Computed values

- hydroxylated anatase TiO2(001), with 4.7 terminal OH per nm², surface Ti atom (bonded to 5 O, and to N of the adsorbate; 1.6 Å below the adsorbate-free surface's top heavy atom) beside intact adsorbed 1,2,4-triazole, coverage 0.78 per nm²: HSE06 ΔSCF on r2SCAN+rVV10 geometries (remark: the real surface's full reconstruction is left out; less sure for a transition metal in a compound) XPS chemical shift of Ti 2p3/2 from the substrate component 0.00 eV
- gaseous WCl4(OiPr)2, name: tetrachlorodiisopropoxotungsten: binary-encounter-Bethe (BEB) theory on Hartree-Fock orbitals with an ωB97M-V threshold (remark: not checked against measurements) maximum total electron-impact ionization cross section 33.5 Å², electron ionization (EI) cross-section peak energy 78 eV
- amorphous Ga-Zn oxide (Ga:Zn = 1:1), Zn atom (bonded to 4 O; 3.49 Å from the defect) at an O vacancy holding one H (charge -1; as H on metal; the missing O was bonded to 2 Ga and 1 Zn; nearest metals Ga at 1.2 Å, Ga at 1.7 Å, Zn at 2.7 Å, Ga at 3.5 Å and Zn at 3.6 Å): LAK on r2SCAN geometries (remark: such values missed their lab check; a learned potential made the glass; metals trap two of the electrons) nuclear quadrupole coupling constant C_Q of ⁶⁷Zn 18.0 MHz
- bare CoSi$_{2}$(111) slab whose topmost trilayer is Si–Co–Si, surface Co atom (bonded to 7 Si, and to P of the adsorbate; 2.0 Å below the adsorbate-free surface's top heavy atom) beside reacted PCl3 (split into P (on Co and Si), 2 × Cl (on Si) and Cl (on Co and Si)), surface coverage 0.91 nm⁻²: PBEsol ΔSCF on r2SCAN+rVV10 geometries (remark: its lab check passed, but had no case like this; other products may be lower) XPS chemical shift of Co 2p3/2 from the substrate component -0.04 eV
- 4H-SiC in P63mc, Be on Si's site next to Ti on Si's site, 4H polytype, charge 0, spin 1, on the hexagonal site of Si and the quasi-cubic site of Si, about Cs symmetry, nucleus: Si with 4 C at 1.86 to 1.90 Å, 1.86 Å from the atom with the most spin, mean of 2 alike: PBEsol on HSE06 geometries integrated spin magnetization in the atom's Voronoi volume 0.005 electrons
- monoclinic HfO$_{2}$, titanium at the hafnium position complexed with interstitial nitrogen, M$_{tot}$ = 1 μ_B at q = 0, M$_{tot}$ = 0 μ_B at q = -1: HSE06 (remark: one charge is never the lowest (negative U); such barriers missed their lab check, and real ones can be far lower) classical electron capture barrier at charge 0 from the configuration coordinate diagram 0.51 eV, Marcus activation energy for electron capture by the defect in charge state 0 0.45 eV
- α-Al$_{2}$O$_{3}$, sodium at the aluminum position, charge -1, spin 1/2, about C1 symmetry, nucleus: Na with 6 O at 2.04 to 2.25 Å, part of the defect, 2.1 Å from the atom with the most spin: HSE06 (remark: the isotropic part lacks core polarization) isotropic ²³Na HFCC 5.25 MHz, anisotropic HFCC b for Na-23 (A$_{parallel}$ = a + 2b) 7.36 MHz
- adsorbed ethanol on the bare (110) surface of niobium, non-dissociative adsorption, θ = 0.81 nm⁻²: vdW-DF2 (remark: the same calculation in r2SCAN+rVV10 missed its lab check; at best metastable, as a reacted form is lower in r2SCAN+rVV10) adsorption energy (negative if bound) -0.77 eV
- substitutional W_Si near the interface of Si$_{4}$O$_{5}$N$_{2}$ with an Si(001) substrate, mixed N/O coordination (1 N, 3 O), 1.4 Å inside a-Si$_{4}$O$_{5}$N$_{2}$ from interface 2: HSE06 (remark: one site in one model; its rebonding leaves an atom further out short of a bond; this method missed its lab check) a$_{iso}$ (183W, atom with the most spin, q = -2) 7.6 MHz
- amorphous In-Ga-Zn oxide (In:Ga:Zn = 10:1:1), In atom (bonded to 6 O; 3.50 Å from the defect) at an O vacancy (charge +2; the missing O was bonded to 4 In; nearest metals In at 2.2 Å, In at 2.4 Å, In at 2.7 Å, In at 2.8 Å and In at 3.5 Å): HSE06 on r2SCAN geometries (remark: such values missed their lab check, which had only other elements; a learned potential made the glass) C_Q (e²qQ/h) of ¹¹⁵In 195 MHz
- non-crystalline In–Ga–Zn oxide with [In]:[Ga]:[Zn] = 3:1:1, In atom (bonded to 5 O; 2.90 Å from the defect) at interstitial H (charge -1; as a hydroxyl; nearest metals Zn at 2.6 Å, In at 2.9 Å, In at 2.9 Å, Ga at 3.0 Å and In at 3.1 Å): r2SCAN (remark: not checked against measurements; a learned potential made the glass; it may ionize in a larger cell; metals trap two of the electrons, and in HSE06 such forms are almost never as stable as charge +1; without the cell's charged background, about 0.2 eV higher per unit of positive charge; with the core hole its sign may differ) initial-state In 1s core-level shift (CLS) from the mean In binding energy in the defect-free film -0.01 eV, change in the atom's initial-state In 1s binding energy on introducing the defect 0.09 eV
- hydroxylated α-cristobalite SiO$_{2}$(101) (single silanols, 4.9 OH/nm²), reaction O-AlCl2* + N2H4 → O-AlCl(NHNH2)* + HCl (co-reactant's ligand exchange; following O-H* + AlCl3 → O-AlCl2* + HCl; the grafted Al is bonded to one O and one OH of the surface), computational cell spanning 1.63 nm^2: HSE06-D3(BJ)//r2SCAN+rVV10 calculated thin-slab E$_{g}$ including surface states prior to reaction 7.32 eV, position of the slab's highest filled level on the vacuum scale prior to the reaction step -9.05 eV, vacuum-aligned lowest empty level of the slab before the surface reaction -1.73 eV, calculated thin-slab E$_{g}$ including surface states after reaction and desorption of any gaseous byproduct 5.00 eV, top of the slab's occupied states referenced to vacuum after the step once any gaseous product has left -6.33 eV, slab ε$_{LUMO}$ referenced to the vacuum level (after the step, any evolved gas removed) -1.33 eV
- Br-terminated Si(100)-(2×1), one Br per dimer atom, after substituting F for 3.4 Br per nm², removal of one surface atom as SiF(g), in-plane supercell area: 1.18 nm2: RPBE//r2SCAN+rVV10 (remark: not checked against measurements; an upper bound) ΔE$_{removal}$ at the most favorable site found, with any ligands drawn from the surface 5.14 eV
- overlayer of O adatoms on the Al/Cu-terminated θ-phase CuAl$_{2}$(101) surface, periodic surface cell of 1.41 square nanometres: rev-vdW-DF2 (remark: not checked against measurements; the surface itself rearranges; may be far too high, as forms that rebuild the surface were set aside; the thin slab's top layer has slid) mean energy of formation per adsorbate from O$_{2}$(g) at 13.5 per nm² -4.30 eV
- clean Ru(0001) surface after addition of 1.3 O/nm², recoil ejection of Ru from the surface, outward normal kick of 9.393 eV, Ru site with 9 Ru-Ru and 1 Ru-O bonds to the surface, 1.09 Å down from the uppermost atom, 0.76 nm² surface cell at 0 K, one trajectory: r2SCAN molecular dynamics Ru kinetic energy perpendicular to the surface at 131.2 fs 1.18 eV, Ru kinetic energy perpendicular to the surface at 167.2 fs 0.82 eV, Ru kinetic energy perpendicular to the surface at 209.2 fs 0.66 eV
- Zn adatom on clean wz-ZnO(10-10), single-adatom limit: PBEsol (remark: the same calculation in r2SCAN+rVV10 missed its lab check on metal adatoms) E$_{b}$ of the adatom relative to the free atom (negative = bound) -0.906 eV
- deprotonation of [Cr(NO$_{3}$)(H$_{2}$O)$_{5}$]²⁺ in water to give [Cr(NO$_{3}$)(OH)(H$_{2}$O)$_{4}$]⁺ and H⁺, ligand, in any protonation state: nitrate: ωB97M-V/C-PCM//B3LYP-D4 with no outer waters and a literature proton hydration energy (remark: the same calculation in ωB97M-V/SMD missed its lab check; a structure keeps a stray imaginary mode) acid dissociation exponent at 25 °C -8.9
- diamond-cubic Ge in Fd-3m, S on Ge's site next to Sn on Ge's site, in its lowest form at each charge: HSE06 lowest principal value of the elastic dipole tensor for q = +1, E$_{F}$ = E$_{VBM}$ (positive = expansive) 4.2 eV, second-largest principal value of the elastic dipole tensor P$_{ij}$ at q = +1 with the Fermi level at the valence band edge (positive sign for expansion) 8.1 eV, most positive principal value of the elastic dipole tensor for charge state +1, Fermi level pinned at the VBM (positive for an expansive defect) 8.1 eV
- hexagonal La$_{2}$O$_{3}$ in P-3m1, No. 164, copper at the lanthanum position, spin-1 center in the +2 charge state, symmetry close to C1: r2SCAN on HSE06 geometries (remark: a lower, rearranged state exists) sum of Cu atomic spin populations 0.00 electrons, sum of La atomic spin populations -0.02 electrons, sum of O atomic spin populations 2.02 electrons
- Ga3AlP4 in P-43m, Pt on Al's site, an ordered alloy, in the growth that favours it most, with chemical potentials relative to the elements of -1.29 eV for Pt and -0.95 eV for Al: r2SCAN with HSE06 band edges (remark: a lower state may be missing; not checked against measurements) E$_{f}$(q = 0, E$_{F}$ = E$_{VBM}$) 2.78 eV, E$_{f}$(q = -1, E$_{F}$ = E$_{VBM}$) 3.76 eV, defect formation energy with E$_{F}$ halfway between the VBM and CBM 2.61 eV
- a-InGaZnO$_{4}$ at a low density of 4.75 g/cm³, O atom (of a hydroxyl; neighbours Ga at 1.91 Å (which has 4 O), Zn at 1.93 Å (3 O); H at 0.994 Å; 0.99 Å from the defect) at two interstitial H from a split H2 (charge 0; as one H on metal and a hydroxyl; the metals nearest to either H are Zn at 1.6 Å, Ga at 2.5 Å, Zn at 2.5 Å, Ga at 3.2 Å and In at 3.7 Å): r2SCAN ΔSCF (remark: a learned potential made the glass) O 1s core-level binding energy shift relative to the O average in the defect-free film 1.81 eV
- H at an interstitial site in amorphous In-Zn oxide (In:Zn = 1:3 at. ratio), 153-atom model no. 3, E$_{F}$ = E$_{CBM}$, chemical potential from ½H$_{2}$: HSE06 (remark: a learned potential made the glass; not checked against measurements; includes a lasting rearrangement of the glass) formation energy of the charge -1 defect at its most stable site as an OH group with two electrons trapped alongside 0.73 eV
- amorphous In-Ga-Zn oxide (In:Ga:Zn = 4:2:3), Zn atom (bonded to 4 O; to 5 O without the defect; 2.73 Å from the defect) at an O vacancy (charge +2; the missing O was bonded to 1 In, 1 Ga and 1 Zn; nearest metals In at 2.3 Å, Zn at 2.7 Å, Zn at 2.7 Å, Ga at 3.2 Å and Ga at 3.4 Å): r2SCAN (remark: such values missed their lab check; a learned potential made the glass; includes a lasting rearrangement of the glass) nuclear quadrupole coupling constant C_Q of ⁶⁷Zn 37.9 MHz, asymmetry parameter of the nuclear quadrupole interaction 0.31
- Al_Ga near the a-Al$_{2}$O$_{3}$/a-InGaZnO$_{4}$ interface, 1.1 Å into the amorphous InGaZnO4 from interface 1, at a site bonded to 4 O, Fermi level at the VBM of amorphous InGaZnO4, against fcc Al and α-Ga: HSE06 (remark: one site in one model; a hybrid's energy for a metal is a doubtful reference; not checked against measurements) E$_{f}$ (q = +1) -3.77 eV, E$_{f}$ (q = 0) -2.80 eV
- In$_{2}$O$_{3}$ in the amorphous phase, O atom (bonded to 4 In at 2.09 to 2.39 Å), pristine, quenched model 6: LAK on r2SCAN geometries (remark: such values missed their lab check; a learned potential made the glass) ¹⁷O C_Q -2.36 MHz
- Mg3CdTe4 in P-43m, Cu on Mg's site, an ordered alloy, in the growth that favours it most, with chemical potentials relative to the elements of -0.07 eV for Cu and -1.96 eV for Mg: r2SCAN+rVV10 with HSE06 band edges (remark: the defect may not keep this charge in a larger cell; not checked against measurements) E$_{f}$(q = +2, E$_{F}$ = E$_{VBM}$) 1.22 eV
- Al7BN8 in Cm, Fe on B's site, an ordered alloy: r2SCAN with HSE06 band edges (remark: less sure for a partly filled d or f shell; a charge may not be stable; the host's gap may be too narrow; this method missed its lab check) trap level E$_{t}$ − E$_{v}$ (+2/+1) 0.15 eV, trap depth E$_{c}$ − E$_{t}$ (+2/+1) 4.94 eV
- sinoite (Si$_{2}$N$_{2}$O), boron at the silicon position complexed with antisite nitrogen on the oxygen sublattice, charge 0, spin 1, about C1 symmetry, nucleus: N with 1 B at 1.56 Å and 2 Si at 1.72 Å, 2.47 Å from the atom with the most spin: DD-PBE0 on HSE06 geometries a$_{iso}$(¹⁴N) 6.42 MHz, ¹⁴N dipolar HFCC A$_{dip}$ (A∥ = A$_{iso}$ + 2A_dip) 2.25 MHz, ¹⁴N nuclear quadrupole coupling constant -2.25 MHz, integrated spin magnetization in the atom's Voronoi volume 0.079 electrons
- polar orthorhombic (Pca21) HfO2 with Al on 3.12% of the cation sites, Sc on 3.12% of the cation sites and compensating vacancies on 1.56% of the O sites, stress-free, one quasi-random Hf30AlScO63 cell: PBEsol average clamped static dielectric constant 22.0, static dielectric constant for E ∥ a (long axis), clamped cell 19.5, static dielectric constant along b at fixed strain 24.2, clamped static relative permittivity along the polar axis c 22.3
- RuAl in Pm-3m, No. 221, F at a vacancy of Ru near Ru on Al's site: r2SCAN (remark: it's magnetic in only some functionals) ΔV$_{rel}$, 216-site supercell 4.1 Å3, distance from the point-defect atom to the closest aluminum atom 1.95 Å, Bader charge of the F defect atom -0.95 e
- TaC in Fm-3m, No. 225, gallium at the carbon position: r2SCAN (remark: not checked against measurements) solution energy of Ga relative to bulk Ga and diamond 4.65 eV
- IrAl in Pm-3m, No. 221, gold at the iridium position: RPBE on r2SCAN geometries (remark: not checked against measurements) heat of solution of gold (references: bulk Au and bulk Ir) 2.07 eV